Computed values

Crystal	Case	Method	Remark	Surface stress σs parallel to the 3.08 Å side of the cell (+ tensile, − compressive) [N/m]	Surface stress ⊥ 3.08 Å cell edge (+ tensile, − compressive) [N/m]	Absolute shear surface stress along the 3.08 Å lattice vector [N/m]
free-standing (110) film of 3 cation layers cut from zinc blende (F-43m) AlN	indices in the a, b, c = 4.4, 4.4, 4.4 Å setting, adsorbate-free	r2SCAN+rVV10	not checked against measurements	-1.52	0.88	0.01